## AlCl2 adsorbed on Al/Co-terminated CoAl(110) precovered with 5.5 P per nm², 0.91 nm² cell
rev-vdW-DF2 results
remark: the program warned about an electronic state
nearest surface Co distance from adsorbate Al: 2.47 Å
d_min(Al_ads-Al_surf): 2.83 Å
nearest surface P distance from adsorbate Al: 2.89 Å
d_max(Al-Cl) within the adsorbate: 2.17 Å